[PBE0-D3(BJ)] gaseous Sb(NiPr2)3: Sb-N bond distance, center to ligand = 2.031 Å, intrinsic atomic orbital charge on the central Sb = 1.06 e, QTAIM charge on the central Sb = 1.61 e
[PBE0-D3(BJ)] gaseous Sb(NH2)3: Sb-N bond distance, center to ligand = 2.023 Å, intrinsic atomic orbital charge on the central Sb = 1.15 e, QTAIM charge on the central Sb = 1.61 e